Calculated properties

1. amorphous gallium zinc oxide with an atomic Ga:Zn ratio of 1:1, O atom (bonded to 1 Ga and 2 Zn; 2.92 Å from the defect) at an O vacancy holding one H (charge +1; as H on metal; the missing O was bonded to 2 Ga and 1 Zn; nearest metals Zn at 1.9 Å, Ga at 2.0 Å, Ga at 3.1 Å, Zn at 3.3 Å and Zn at 3.5 Å): r2SCAN (remark: such values missed their lab check; a learned potential made the glass) ¹⁷O quadrupolar coupling constant C_Q 4.05 MHz, quadrupolar asymmetry 0.44
2. amorphous gallium zinc oxide with an atomic Ga:Zn ratio of 1:5, O atom (of a hydroxyl; neighbours Zn at 1.98 Å (which has 4 O), Ga at 2.04 Å (5 O); H at 0.970 Å; 0.97 Å from the defect) at interstitial H (charge -1; as a hydroxyl; nearest metals Zn at 2.4 Å, Zn at 2.4 Å, Zn at 2.5 Å, Ga at 2.6 Å and Zn at 2.8 Å): r2SCAN (remark: such values missed their lab check; a learned potential made the glass; metals trap two of the electrons, and in HSE06 such forms are almost never as stable as charge +1) ¹⁷O quadrupolar coupling constant C_Q -7.24 MHz, quadrupolar asymmetry 0.20
3. amorphous indium gallium zinc oxide with an atomic ratio of In:Ga:Zn = 3:2:1, O atom (bonded to 4 In; 3.61 Å from the defect) at interstitial H (charge -1; as a hydroxyl; nearest metals Ga at 2.5 Å, In at 2.6 Å, Zn at 2.6 Å, Zn at 3.0 Å and In at 3.1 Å): r2SCAN (remark: such values missed their lab check; a learned potential made the glass; it may ionize in a larger cell; metals trap two of the electrons, and in HSE06 such forms are almost never as stable as charge +1; includes a lasting rearrangement of the glass) ¹⁷O quadrupolar coupling constant C_Q -1.36 MHz, quadrupolar asymmetry 0.38
4. amorphous gallium zinc oxide with an atomic Ga:Zn ratio of 5:1, O atom (bonded to 2 Ga and 1 Zn; 3.21 Å from the defect) at interstitial H (charge -1; as H on metal; nearest metals Ga at 1.7 Å, Ga at 1.8 Å, Ga at 2.8 Å, Ga at 3.0 Å and Ga at 3.6 Å): LAK on r2SCAN geometries (remark: such values missed their lab check; a learned potential made the glass; usually not the lowest form at this charge; includes a lasting rearrangement of the glass) ¹⁷O quadrupolar coupling constant C_Q 5.87 MHz
5. amorphous In-Ga oxide (In:Ga = 1:2), O atom (of a hydroxyl; neighbours Ga at 1.96 Å (which has 4 O), Ga at 2.23 Å (5 O), In at 2.38 Å (6 O); H at 0.970 Å; 0.97 Å from the defect) at an O vacancy holding two H (charge +2; as one H on metal and a hydroxyl; the missing O was bonded to 3 Ga; nearest metals Ga at 1.8 Å, Ga at 2.3 Å, Ga at 2.7 Å, Ga at 3.0 Å and Ga at 3.0 Å): HSE06 on r2SCAN geometries (remark: such values missed their lab check; a learned potential made the glass; the sign means little, as η is near 1) ¹⁷O quadrupolar coupling constant C_Q -6.31 MHz, quadrupolar asymmetry 0.91
6. amorphous In-Zn oxide (In:Zn = 1:2), O atom (bonded to 2 In and 2 Zn at 2.00 to 2.17 Å), defect-free, quenched sample 4: LAK on r2SCAN geometries (remark: such values missed their lab check; a learned potential made the glass) ¹⁷O quadrupolar coupling constant C_Q -3.75 MHz
7. amorphous gallium zinc oxide with an atomic Ga:Zn ratio of 1:2, O atom (neighbours Ga at 1.84 Å (which has 4 O), Zn at 1.91 Å (3 O), Zn at 1.92 Å (4 O); 3.41 Å from the defect) at an O vacancy (charge +2; the missing O was bonded to 1 Ga and 3 Zn; nearest metals Zn at 2.3 Å, Zn at 2.8 Å, Zn at 3.3 Å, Zn at 3.3 Å and Zn at 3.6 Å): LAK on r2SCAN geometries (remark: such values missed their lab check; a learned potential made the glass; includes a lasting rearrangement of the glass) ¹⁷O quadrupolar coupling constant C_Q 4.85 MHz, quadrupolar asymmetry 0.27
8. amorphous indium gallium zinc oxide with an atomic ratio of In:Ga:Zn = 2:1:2, O atom (bonded to 2 In, 1 Ga and 1 Zn; 2.67 Å from the defect) at an O vacancy (charge +2; the missing O was bonded to 2 In and 1 Zn; nearest metals In at 2.3 Å, Zn at 2.6 Å, Zn at 2.8 Å, In at 2.9 Å and Zn at 3.2 Å): HSE06 on r2SCAN geometries (remark: such values missed their lab check; a learned potential made the glass) ¹⁷O quadrupolar coupling constant C_Q -1.91 MHz